First-principles data

According to harmonic transition-state theory on rev-vdW-DF2, the reaction Rh(cod)(Cp)* + O* → Rh(Cp)* + cyclo[CH(O)CH2CH2CHCHCH2CH2CH]* on Rh(100) (cod: 1,5-cyclooctadiene) (remark: this method missed its lab check on barriers; the path may rise further; the barrier may be too low, as DFT didn't follow the whole path; only an estimate, as no saddle converged) has a log10 of the forward rate constant in s⁻¹ (200 °C, per site at unit coverages) of -10.4, a log10 of the forward rate constant in s⁻¹ (300 °C, per site at unit coverages) of -6.2, a log10 of the forward rate constant in s⁻¹ (400 °C, per site at unit coverages) of -3.2 and a log10 of the backward rate constant in s⁻¹ (300 °C, per site at unit coverages) of -17.2.

According to harmonic transition-state theory on RPBE//rev-vdW-DF2, the reaction Ti(N(CH3)2)3* → Ti(N(CH3)2)2* + N(CH3)2* on Si/Ti-terminated C54-TiSi2(131) (axes a < b < c) has a log10 of the forward rate constant in s⁻¹ (200 °C) of 1.3, a log10 of the forward rate constant in s⁻¹ (300 °C) of 3.3, a log10 of the forward rate constant in s⁻¹ (400 °C) of 4.7 and a log10 of the backward rate constant in s⁻¹ (300 °C, per site at unit coverages) of -1.4.

According to harmonic transition-state theory on rev-vdW-DF2, the reaction acac* → CH3CCHC(CH3)O* + O* on Al/Cu-terminated θ-CuAl2(101) (acac: acetylacetonate) (remark: this method missed its lab check on barriers) has a log10 of the forward rate constant in s⁻¹ (200 °C) of 7.7, a log10 of the forward rate constant in s⁻¹ (300 °C) of 8.3 and a log10 of the forward rate constant in s⁻¹ (400 °C) of 8.8.

At the harmonic transition-state theory on optB88-vdW//rev-vdW-DF2 level, NiCl2* → NiCl* + Cl* on the Ni-terminated (100) surface of δ-Ni2Si (b < a < c setting) with 7.6 CH3/nm² preadsorbed (supercell area of 1.05 nm²) (remark: the same calculation in rev-vdW-DF2 missed its lab check on clean surfaces' barriers; the saddle has no imaginary mode on a rigid slab; the layer rearranges into a higher form than its reference, and a lower one may exist; the search may have missed a lower arrangement of the layer) shows a log10 of the forward rate constant in s⁻¹ (200 °C) of 8.7, a log10 of the forward rate constant in s⁻¹ (300 °C) of 9.4, a log10 of the forward rate constant in s⁻¹ (400 °C) of 9.8 and a log10 of the reaction probability per collision from the gas (300 °C, if the layer doesn't block it) of 0.0.

At the harmonic transition-state theory on rev-vdW-DF2 level, the reaction Al(CH3CH(CH2)CH3)3* → Al(CH3CH(CH2)CH3)2* + CH3CH(CH2)CH3* on Al-terminated RuAl(100) precovered with 1.9 (EtCp) per nm² (supercell area of 1.61 nm²) (remark: this method missed its lab check on clean surfaces' barriers; the layer rearranges into a lower form than its reference; counts from the reactant's rearranged layer; the top may be too high, as its layer is in a higher form than the reactant's; the search may have missed a lower arrangement of the layer; may be too fast, as any rise to the separated fragments isn't counted) shows a log10 of the forward rate constant in s⁻¹ (200 °C) of 3.7, a log10 of the forward rate constant in s⁻¹ (300 °C) of 5.0 and a log10 of the forward rate constant in s⁻¹ (400 °C) of 6.0.

According to harmonic transition-state theory on optB88-vdW//rev-vdW-DF2, the O-transfer step from adsorbed CH3C(N)NCH2O to the Cu(111) surface, CH3C(N)NCH2O* → CH3C(N)NCH2* + O* (remark: the same calculation in rev-vdW-DF2 missed its lab check on barriers) has a log10 of the forward rate constant in s⁻¹ (200 °C) of 6.8, a log10 of the forward rate constant in s⁻¹ (300 °C) of 7.9, a log10 of the forward rate constant in s⁻¹ (400 °C) of 8.6 and a log10 of the backward rate constant in s⁻¹ (300 °C, per site at unit coverages) of 11.4.

At the harmonic transition-state theory on optB88-vdW//rev-vdW-DF2 level, the reaction Al(CH3CH(CH2)CH3)(acac)* → Al(acac)* + CH3CH(CH2)CH3* on Al-terminated Ni2Al3(10-11) (acac: acetylacetonate) (remark: the same calculation in rev-vdW-DF2 missed its lab check on barriers) shows a log10 of the forward rate constant in s⁻¹ (200 °C) of -0.9, a log10 of the forward rate constant in s⁻¹ (300 °C) of 1.6, a log10 of the forward rate constant in s⁻¹ (400 °C) of 3.3 and a log10 of the backward rate constant in s⁻¹ (300 °C, per site at unit coverages) of 3.8.

At the harmonic transition-state theory on RPBE//rev-vdW-DF2 level, the reaction H2* → 2 H* on Mo(321) precovered with 7.2 Cl per nm² (1.11 nm² cell) shows a log10 of the forward rate constant in s⁻¹ (200 °C) of 11.8, a log10 of the forward rate constant in s⁻¹ (300 °C) of 12.0, a log10 of the forward rate constant in s⁻¹ (400 °C) of 12.1, a log10 of the backward rate constant in s⁻¹ (300 °C, per site at unit coverages) of 7.0 and a log10 of the reaction probability per collision from the gas (300 °C, if the layer doesn't block it) of -2.6.

According to harmonic transition-state theory on optB88-vdW//rev-vdW-DF2, the reaction Hf(CH3O)(MeCp)2(NH2)* + H* → Hf(MeCp)2(NH2)* + CH3OH* on Hf/N-terminated HfN(100) (remark: the same calculation in rev-vdW-DF2 missed its lab check on barriers; the barrier may be too low, as DFT didn't follow the whole path; the barrier may be far too high, as the path may not begin at the reactant's lowest pose) has a log10 of the forward rate constant in s⁻¹ (200 °C, per site at unit coverages) of -22.5, a log10 of the forward rate constant in s⁻¹ (300 °C, per site at unit coverages) of -16.2, a log10 of the forward rate constant in s⁻¹ (400 °C, per site at unit coverages) of -11.8 and a log10 of the backward rate constant in s⁻¹ (300 °C, per site at unit coverages) of 2.3.

According to harmonic transition-state theory on r2SCAN+rVV10//rev-vdW-DF2, *Ta(NH2)Br5 → *Ta(HBr)(NH)Br4 on ε-TaN(10-11) (N-terminated) (remark: the same calculation in rev-vdW-DF2 missed its lab check on barriers; only an estimate, as no saddle converged) has a log10 of the forward rate constant in s⁻¹ (200 °C) of -1.3, a log10 of the forward rate constant in s⁻¹ (300 °C) of 1.3 and a log10 of the forward rate constant in s⁻¹ (400 °C) of 3.2.

According to harmonic transition-state theory on rev-vdW-DF2, the reaction Ir(acac)(CO)2* → Ir(CH3C(O)CC(CH3)O)(CO)2* + H* on Ir(111) precovered with 5.0 C2H5 per nm² (1.61 nm² cell, acac: acetylacetonate) (remark: this method missed its lab check on clean surfaces' barriers; the barrier may be too low, as DFT didn't follow the whole path; DFT didn't follow the whole path; may be too fast, as any rise to the separated fragments isn't counted) has a log10 of the forward rate constant in s⁻¹ (200 °C) of -5.3, a log10 of the forward rate constant in s⁻¹ (300 °C) of -1.8, a log10 of the forward rate constant in s⁻¹ (400 °C) of 0.6 and a log10 of the reaction probability per collision from the gas (300 °C, if the layer doesn't block it) of -9.5.

At the harmonic transition-state theory on rev-vdW-DF2 level, the reaction HI* → H* + I* on Ru(0001) precovered with 1.3 dmpd per nm² (1.59 nm² cell, dmpd: 2,4-dimethylpentadienyl) (remark: this method missed its lab check on clean surfaces' barriers; an adsorbed state may be short-lived; the saddle is mainly another motion than the bond's breaking) shows a log10 of the forward rate constant in s⁻¹ (200 °C) of 10.4, a log10 of the forward rate constant in s⁻¹ (300 °C) of 10.8 and a log10 of the forward rate constant in s⁻¹ (400 °C) of 11.1.

According to harmonic transition-state theory on RPBE//rev-vdW-DF2, the reaction Si2H6* → SiH3SiH2* + H* on Ni/Si-terminated NiSi(111) precovered with 1.9 (Cp) per nm² (1.54 nm² cell) (remark: getting through the layer probably has a higher barrier; the reactant is unbound in this method, so this means little) has a log10 of the forward rate constant in s⁻¹ (200 °C) of 9.8, a log10 of the forward rate constant in s⁻¹ (300 °C) of 10.1 and a log10 of the forward rate constant in s⁻¹ (400 °C) of 10.2.

According to harmonic transition-state theory on r2SCAN+rVV10//rev-vdW-DF2, Co(CO)2(NO)* dissociation into Co(CO)2* and NO* on the Co/Si-terminated CoSi2(110) surface (remark: the same calculation in rev-vdW-DF2 missed its lab check on barriers) has a log10 of the forward rate constant in s⁻¹ (200 °C) of 6.0.

At the harmonic transition-state theory on rev-vdW-DF2 level, the reaction SiF4* → SiF3* + F* on Si-terminated MnP-type RhSi(011) (axes b < a < c) precovered with 15.2 Si per nm² (1.58 nm² cell) (remark: this method missed its lab check on clean surfaces' barriers) shows a log10 of the forward rate constant in s⁻¹ (200 °C) of 3.4, a log10 of the forward rate constant in s⁻¹ (300 °C) of 4.9, a log10 of the forward rate constant in s⁻¹ (400 °C) of 5.9, a log10 of the backward rate constant in s⁻¹ (300 °C, per site at unit coverages) of -1.1 and a log10 of the reaction probability per collision from the gas (300 °C) of -8.1.

At the harmonic transition-state theory on optB88-vdW//rev-vdW-DF2 level, the dissociation of adsorbed SiI3OCH3 into adsorbed SiI2OCH3 and adsorbed I on the Si-terminated (021) surface of ZrSi2 (c < a < b setting) (remark: the same calculation in rev-vdW-DF2 missed its lab check on barriers) shows a log10 of the forward rate constant in s⁻¹ (200 °C) of 12.5, a log10 of the forward rate constant in s⁻¹ (300 °C) of 12.5, a log10 of the forward rate constant in s⁻¹ (400 °C) of 12.6, a log10 of the backward rate constant in s⁻¹ (300 °C, per site at unit coverages) of -4.1 and a log10 of the reaction probability per collision from the gas (300 °C) of 0.0.

According to harmonic transition-state theory on optB88-vdW//rev-vdW-DF2, bond scission in SiH3N(CH3)2* to give N(CH3)2* and SiH3* on Si-terminated Mo3Si(110) with a pre-existing O adlayer of 16.3 atoms per nm² (supercell area of 1.35 nm²) (remark: the same calculation in rev-vdW-DF2 missed its lab check on clean surfaces' barriers; the surface itself rearranges; the layer rearranges into a lower form than its reference; it may split as it lands; the barrier may be too high, as the path starts above the reactants' lowest state; counts from the reactant's rearranged layer; the top may be too high, as its layer is in a higher form than the reactant's; the search may have missed a lower arrangement of the layer; may include a further rebuilding of the surface; may be too fast, as any rise to the separated fragments isn't counted) has a log10 of the forward rate constant in s⁻¹ (200 °C) of -13.2, a log10 of the forward rate constant in s⁻¹ (300 °C) of -8.7 and a log10 of the forward rate constant in s⁻¹ (400 °C) of -5.5.

According to harmonic transition-state theory on rev-vdW-DF2, the reaction Ni(CH2CHCH2)(Cp)* → Ni(Cp)* + CH2CHCH2* on Al/Ni-terminated NiAl(110) precovered with 12.8 Al per nm² (supercell area of 0.94 nm²) (remark: this method missed its lab check on clean surfaces' barriers; the surface itself rearranges; the barrier may be far too high, as the path may not begin at the reactant's lowest pose; may be too fast, as any rise to the separated fragments isn't counted) has a log10 of the forward rate constant in s⁻¹ (200 °C) of -3.6, a log10 of the forward rate constant in s⁻¹ (300 °C) of -0.6 and a log10 of the forward rate constant in s⁻¹ (400 °C) of 1.4.

At the harmonic transition-state theory on r2SCAN+rVV10//rev-vdW-DF2 level, the surface reaction SiHCl3_ad → SiCl3_ad + H_ad on Si-terminated TaSi2(10-12) in the presence of 15.7 coadsorbed F per nm² (supercell area of 1.53 nm²) (remark: the same calculation in rev-vdW-DF2 missed its lab check on clean surfaces' barriers; the surface itself rearranges; the layer rearranges into a lower form than its reference; the layer has a lower arrangement that the search missed; counts from the reactant's rearranged layer; the top may be too high, as its layer is in a higher form than the reactant's; the search may have missed a lower arrangement of the layer; may include a further rebuilding of the surface; may be too fast, as any rise to the separated fragments isn't counted) shows a log10 of the forward rate constant in s⁻¹ (200 °C) of -11.2, a log10 of the forward rate constant in s⁻¹ (300 °C) of -7.1 and a log10 of the forward rate constant in s⁻¹ (400 °C) of -4.2.

According to harmonic transition-state theory on optB88-vdW//rev-vdW-DF2, the step SiCl3N(CH3)2* → N(CH3)2* + SiCl3* on the tetragonal polymorph of MoSi2, (110) facet, Mo/Si-terminated (remark: the same calculation in rev-vdW-DF2 missed its lab check on barriers; only an estimate, as no saddle converged) has a log10 of the forward rate constant in s⁻¹ (200 °C) of 5.0, a log10 of the forward rate constant in s⁻¹ (300 °C) of 6.5, a log10 of the forward rate constant in s⁻¹ (400 °C) of 7.6, a log10 of the backward rate constant in s⁻¹ (300 °C, per site at unit coverages) of 4.1 and a log10 of the reaction probability per collision from the gas (300 °C) of 0.0.

According to harmonic transition-state theory on RPBE//rev-vdW-DF2, the surface reaction ZrCl4* + AlH3* → AlH3Cl* + ZrCl3* on Al-terminated D0_23-ZrAl3(110) has a log10 of the forward rate constant in s⁻¹ (200 °C, per site at unit coverages) of -0.7, a log10 of the forward rate constant in s⁻¹ (300 °C, per site at unit coverages) of 1.7, a log10 of the forward rate constant in s⁻¹ (400 °C, per site at unit coverages) of 3.4 and a log10 of the backward rate constant in s⁻¹ (300 °C, per site at unit coverages) of 7.6.

According to harmonic transition-state theory on optB88-vdW//rev-vdW-DF2, the reaction Co(iPr-dad)2* → Co(CH3CH(CH3)NCHCNCH(CH3)CH3)(iPr-dad)* + H* on Co/Si-terminated CoSi(100) precovered with 5.1 Cl per nm² (1.56 nm² cell, iPr-dad: 1,4-diisopropyl-1,4-diazabutadiene) (remark: the same calculation in rev-vdW-DF2 missed its lab check on clean surfaces' barriers; the barrier may be far too high, as the path may not begin at the reactant's lowest pose; may be too fast, as any rise to the separated fragments isn't counted) has a log10 of the forward rate constant in s⁻¹ (200 °C) of 5.3, a log10 of the forward rate constant in s⁻¹ (300 °C) of 6.6 and a log10 of the forward rate constant in s⁻¹ (400 °C) of 7.5.

At the harmonic transition-state theory on optB88-vdW//rev-vdW-DF2 level, SiH3N(CH3)2(ads) → SiH2N(CH3)2(ads) + H(ads) on Si-terminated NiSi2(111), PF3-precovered at 1.7 nm⁻² (supercell area of 1.15 nm²) (remark: the same calculation in rev-vdW-DF2 missed its lab check on clean surfaces' barriers; an adsorbed state may be short-lived; the barrier may be too high, as the path starts above the reactants' lowest state; the saddle has no imaginary mode on a rigid slab; may be too fast, as any rise to the separated fragments isn't counted) shows a log10 of the forward rate constant in s⁻¹ (200 °C) of 5.6, a log10 of the forward rate constant in s⁻¹ (300 °C) of 6.7 and a log10 of the forward rate constant in s⁻¹ (400 °C) of 7.5.

At the harmonic transition-state theory on rev-vdW-DF2 level, Mo(OH)Cl4* dissociation to MoCl4* + OH* on Mo5Si3(110)-Si (remark: this method missed its lab check on barriers) shows a log10 of the forward rate constant in s⁻¹ (200 °C) of 10.6, a log10 of the forward rate constant in s⁻¹ (300 °C) of 11.1 and a log10 of the forward rate constant in s⁻¹ (400 °C) of 11.5.

At the harmonic transition-state theory on r2SCAN+rVV10//rev-vdW-DF2 level, the reaction Ru(cyclo[CCHCHCHCH])* → Ru* + cyclo[CCHCHCHCH]* on Ru/Si-terminated CsCl-type RuSi(110) precovered with 14.4 Si per nm² (supercell area of 0.97 nm²) (remark: the same calculation in rev-vdW-DF2 missed its lab check on clean surfaces' barriers; the surface itself rearranges; the layer rearranges into a higher form than its reference, and a lower one may exist; an adsorbed state may be short-lived; only an estimate, as no saddle converged) shows a log10 of the forward rate constant in s⁻¹ (200 °C) of -11.0, a log10 of the forward rate constant in s⁻¹ (300 °C) of -6.6 and a log10 of the forward rate constant in s⁻¹ (400 °C) of -3.6.